Simulation summary

cubic intermetallic MgZn (#221)
functional: DFT-r2SCAN
wavelength of the reflectance dip: 520 nm
minimum reflectance of the dip: 72 %

UO2(H2PO2)2·H2O (P21/c)
functional: r2SCAN+rVV10
E above hull: 123 meV atom⁻¹
cohesive energy of the solid: 4.59 eV/atom
ρ: 3.70 g/cm^3
ΔEf with SOC: -1.656 eV/atom

tetragonal praseodymium magnesium germanide (Pr₂MgGe₂) (#127)
functional: DFT-r2SCAN
avg. Bader charge (Pr): 1.30 e
avg. Bader charge (Mg): 0.88 e
avg. Bader charge (Ge): -1.74 e

Ca3Ag8Ga3 (Immm)
functional: DFT-r2SCAN
first-neighbor distance r(Ag–Ga): 2.63 angstrom
first-neighbor distance r(Ca–Ag): 3.20 angstrom